Simulation summary

[PBEsol] Nb2Zr [I4/mmm, No. 139]: computed band-gap energy = 0.0 eV
[PBEsol] TaNbRu2 [P4mm], +3% biaxial strain in the (110) plane: DOS within ~0.4 eV of EF = 0.848 states/eV per atom, strain-induced change in total energy = 25.79 meV per atom, half-trace of the in-plane stress tensor (compression negative) = 7.981 GPa
[CHGNet 0.3.0+D3(BJ) (machine-learned potential)] MgSn5O6 [P4mm], -1.5% biaxial strain in the (001) plane: mean atomic volume = 16 Å³ per atom
[HSE06@PBE] WMo3S7Se [P3m1], -1% biaxial strain in the (0001) plane: computed Eg^dir = 1.978 eV
[r2SCAN] Ca2FO3V [P4/nmm, No. 129]: largest local spin magnetic moment μ_spin = 1.700 μ_B
[rev-vdW-DF2] BiGeSb3Te7 [P3m1, No. 156], uniaxial strain ∥ [1-100]: -2.4% (remark: doubtful: the gap is so narrow that the bands may be crossed or inverted): computed Eg^dir = 0.131 eV
[LDA] ClIn2P [P-6m2, No. 187]: mean atomic volume = 32 Å³ per atom
[r2SCAN] KMgScN2 [P-4m2]: wavenumber of the lowest-lying optical phonon at the Brillouin zone centre (negative if imaginary) = 55.89 cm^-1